tungsten mononitride in No. 221, Ru-for-N substitution, rich limits set by the pure elements or spontaneous vacancies, ignoring other compounds by r²SCAN (remark: not checked against measurements) => solution energy (W-rich, Ru from bulk Ru) 1.79 eV, solution energy (N-rich, Ru from bulk Ru) 2.75 eV
otherwise H-saturated Si(001)(2×1) containing SB steps without rebonding, reaction SiH3Cl(g) → SiH2Cl* + H* (dissociative adsorption) at two neighbouring atoms of a step's edge (bare Si and bare Si), 4.73 nm² cell by HSE06-D3(BJ)//r2SCAN+rVV10 (remark: r2SCAN+rVV10 missed its lab check on barriers; a spin crossing wasn't calculated; its electronic state is in doubt) => activation barrier (from the adsorbed state) 0.16 eV, transition-state energy (relative to the separated reactants) -0.28 eV, reverse barrier 2.30 eV, overall barrier (largest rise from any state to a later one) 0.16 eV
a-SiO₂ surface covered with fluorine at 4.1 atoms/nm², reaction F* + SiMe3(NMe2) → NMe2* + SiMe3F (SiMe3(NMe2) = (dimethylamino)trimethylsilane), 1.45 nm² cell, gas at 10 Pa by transition-state theory on ωB97M-V//r2SCAN+rVV10 (remark: r2SCAN+rVV10 missed its lab check on sticking probabilities; one patch of a glass that a learned potential made; the slab has a lower form; with estimated vibrations) => log10 of the rate constant of the reaction from the adsorbed state in s⁻¹ (250 °C) -0.4
InGaZnO₄ in the amorphous phase, O atom (bonded to 1 In, 1 Ga and 1 Zn; 2.68 Å from the defect) at interstitial H (charge +1; as a hydroxyl; nearest metals Zn at 2.3 Å, Zn at 2.5 Å, In at 2.5 Å, In at 2.6 Å and In at 2.8 Å) by HSE06 on r2SCAN geometries (remark: such values missed their lab check; a learned potential made the glass) => quadrupole coupling C_Q of ¹⁷O 5.66 MHz
interstitial N at the Σ5(310)[001] STGB in CsCl-type NiAl, 1.29 solute atoms per nm² by PBEsol + Landauer transport (remark: the same calculation in r2SCAN missed its lab check on pure metals' clean boundaries) => specific resistance added to the clean boundary's 0.14 fΩ m², specific resistance 0.696 fΩ m², mean electron reflection probability 41.2 %, Landauer conductance per area 0.5917 ×10¹⁵ S/m²
H⁺ fragment ion production via e⁻ + HOCO → CO₂ + H⁺ + 2e⁻ in the gas phase, parent molecule: hydroxyformyl radical by B2GP-PLYP-D3(BJ)//ωB97X-D3(BJ) (remark: not checked against measurements) => thermochemical threshold energy at 0 K 13.43 eV
amorphous ternary oxide containing gallium and zinc in a mole ratio of 2 to 1, O atom (bonded to 2 Ga and 1 Zn; 2.73 Å from the defect) at an O vacancy holding two H (charge 0; as two H on metals; the missing O was bonded to 3 Ga; nearest metals Ga at 1.9 Å, Ga at 2.0 Å, Ga at 2.4 Å, Ga at 3.3 Å and Ga at 3.4 Å) by HSE06 on r2SCAN geometries (remark: such values missed their lab check; a learned potential made the glass; the sign means little, as η is near 1) => quadrupole coupling C_Q of ¹⁷O -3.59 MHz
gas-phase dissociative electron attachment e⁻ + AsH2(SiMe3) → AsH(SiMe3) + H⁻ by PBE0-D3(BJ)//ωB97X-D3(BJ) (remark: not checked against measurements) => thermochemical threshold energy at 0 K 2.44 eV